Simulation summary

According to DFT-PBEsol, Si self-diffusion along the Σ19 (331)[1-10] symmetric tilt grain boundary in diamond-cubic Si (charge 0) (remark: not checked against measurements; not relaxed in its magnetic state) has an energy of formation of a Si vacancy of 2.59 eV.